Computed values

| Formula | Case | Functional | Configuration coordinate displacement ΔQ for the 0/-1 transition [amu^½ Å] | Peak atomic displacement for the 0/-1 charge-state pair [Å] |
|---|---|---|---|---|
| 4H-SiC | (C_i + P_C) complex, h configuration on the C sublattice, M(q = 0) = 1 μ_B, M(q = -1) = 0 μ_B | DD-r2SCAN | 0.97 | 0.10 |